When Heusler ScNi₂In (at the r2SCAN equilibrium geometry) is calculated with LAK + Boltzmann transport with a constant mean free path (remark: the same calculation in r2SCAN missed its lab check), the weak-field ordinary Hall coefficient at 295 K is 1.13 ×10⁻¹⁰ m³/C.
When GeH₄ on an otherwise clean Ru(0001) surface (coverage 0.99 per nm², reacted: split into GeH (on Ru) and 3 × H (on Ru), 3 Ge-H bonds opened) is calculated with r²SCAN+rVV10 (remark: this method missed its lab check), the reactive adsorption energy relative to the gas-phase molecule (negative = exothermic) is -4.09 eV.
When Ga-doped wurtzite Al₀.₆₇Sc₀.₃₃N with Ga on 16.7% of cation sites ((0001) film, +3% biaxial strain, one Al₂₄Sc₁₆Ga₈N₄₈ SQS, single-domain) is calculated with LDA (remark: the same calculation in r2SCAN+rVV10 missed its lab check), the d33,eff of a clamped film along the film normal is 27.51 pm/V.
When Hdmap adsorbed on Al-terminated θ-CuAl2(001) (Hdmap: 1-dimethylamino-2-propanol) is calculated with r²SCAN+rVV10//rev-vdW-DF2 (remark: the same calculation in rev-vdW-DF2 missed its lab check on binding energies), the adsorption free energy in the harmonic approximation at 200 °C and 10 Pa is 0.06 eV, the adsorption free energy in the harmonic approximation at 300 °C and 10 Pa is 0.35 eV and the adsorption free energy in the harmonic approximation at 400 °C and 10 Pa is 0.64 eV.
When O₂ adsorbate on Al-terminated γ-TiAl (110) is calculated with detailed balance with unit sticking on rev-vdW-DF2 (remark: this method missed its lab check on binding energies; a stray imaginary mode, so a lower structure may lie near; some starts fell apart, so it may be short-lived), the log10(k_des/s⁻¹) at 200 °C is -5.2, the log10(k_des/s⁻¹) at 300 °C is -1.6 and the log10(k_des/s⁻¹) at 400 °C is 0.9.
We ran HSE on an O vacancy (charge +1; the missing O was bonded to 1 In, 1 Ga and 2 Zn; nearest metals Ga at 1.8 Å, Zn at 2.2 Å, Zn at 2.3 Å, In at 2.5 Å and Zn at 3.5 Å) in amorphous multicomponent oxide with In, Ga and Zn cations in a mole ratio of 2:1:3 (remark: not checked against measurements; a learned potential made the glass) and found that its ΔE vs. the mean of the q+1 and q−1 charge states (state q never stable if ΔE > 0) is 2.61 eV.
We ran r²SCAN on the coincidence interface of Rh(111) with bcc Ta(110) (6:5 coincidence cell, rotation angle 19.5°, Ta strained by -0.4% and -2.4%) (remark: this method missed its lab check; an idealized interface) and found that its Wad is 5.40 J/m2.
We ran RPBE ΔSCF on r²SCAN+rVV10 geometries on a surface Si atom (bonded to 4 Ni and Si, and to F of the adsorbate; 0.1 Å above the adsorbate-free surface's top heavy atom) beside reacted HF (split into F (on Si) and H (on Si)) on bare Pnma-NiSi(010) (shortest cell edge along b) (adsorption density 0.89 nm⁻²) (remark: its lab check passed, but had no case like this; the thin slab distorts; the surface is metastable, as it has a lower form; other products may be lower) and found that its binding energy Eb of the silicon 2p3/2 level with respect to the Fermi energy after calibration to one experimental line is 100.11 eV and its Si 2p3/2 core-level shift with respect to the substrate line is 0.43 eV.
We ran harmonic transition-state theory on r²SCAN+rVV10//rev-vdW-DF2 on dissociation of adsorbed CH₂N into HCN* and H* on Al-terminated RuAl(100) (remark: the same calculation in rev-vdW-DF2 missed its lab check on barriers) and found that its log10 k_fwd (s⁻¹) at 200 °C is -4.4, its log10 k_fwd (s⁻¹) at 300 °C is -1.4, its log10 k_fwd (s⁻¹) at 400 °C is 0.7 and its log10 of the reverse rate constant in s⁻¹ at 300 °C, per site at unit coverages is 1.2.
When a single N₂ molecule on freestanding graphene with a pore formed by removing one six-carbon ring and substituting N for the 6 edge atoms (in its physisorption well on the way out) is calculated with r²SCAN+rVV10, the maximum displacement magnitude u_max among sheet atoms is 0.01 Å and the total magnetic moment μ_tot (spin contribution) is 0.00 μ_B.
We ran r²SCAN on bromine incorporated on the oxygen sublattice in beta-Ga₂O₃ (C2/m) (Wyckoff position 4i, 3-fold coordinated by Ga, average bond length 1.91 Å) and found that its minimum Br–Ga interatomic distance in charge state +2 is 2.49 Å, its off-center displacement of Br (charge state +2) is 0.50 Å, its minimum Br–Ga interatomic distance in charge state +1 is 2.44 Å and its off-center displacement of Br (charge state +1) is 0.44 Å.
When tellurium incorporated on the oxygen sublattice in monoclinic ZrO₂ (P2₁/c) (oxygen site having 3 zirconium neighbours, mean distance 2.09 Å, excess of spin-up over spin-down worth 1 μB at charge +1 and 0 μB at charge 0) is calculated with HSE (remark: it has rearranged away from the named sites; one charge is never the lowest (negative U); the host also self-traps holes; such energies were too low in their lab check), the vertical emission energy for radiative hole capture at charge state 0 is 1.70 eV and the E_abs for hole photoemission to the valence band from q = +1 (vertical) is 3.76 eV.
When atomic F adsorbed on α-cristobalite SiO2(101) with 4.9 NH2 per nm² (0.61/nm² coverage) is calculated with r²SCAN+rVV10 (remark: not checked against measurements; the surface is metastable, as it has a lower form; at best metastable, as a reacted form is lower in r2SCAN+rVV10), the adsorption energy (negative if bound) is -1.80 eV and the binding energy relative to ½ F₂ (negative = more stable than ½ F₂) is -0.93 eV.
We ran r²SCAN on an O atom (bonded to 3 In and 1 Zn; 2.48 Å from the defect) at interstitial H (charge -1; as H on metal; nearest metals In at 1.9 Å, In at 2.0 Å, In at 2.7 Å, Zn at 2.9 Å and In at 3.2 Å) in amorphous multicomponent oxide with In, Ga and Zn cations in a mole ratio of 3:1:1 (remark: such values missed their lab check; a learned potential made the glass; usually not the lowest form at this charge; includes a lasting rearrangement of the glass; the sign means little, as η is near 1) and found that its nuclear quadrupole coupling constant C_Q of ¹⁷O is 2.43 MHz and its electric field gradient asymmetry parameter is 1.
We ran HSE on hafnium incorporated on the lithium sublattice in ferroelectric LiTaO₃ and found that its spectral width of the emission at T = 300 K (h⁺ capture, initial q = +2) is 0.71 eV.
When SiMeCl3 adsorbed on hydroxylated monoclinic HfO2(-111), with 2.3 terminal OH and 2.3 bridging OH per nm² (molecular adsorption, coverage 0.76 nm⁻²) is calculated with ωB97M-V//r²SCAN+rVV10 (remark: not checked against measurements; at best metastable, as a reacted form is lower in r2SCAN+rVV10), the adsorption energy (negative if bound) is -1.43 eV.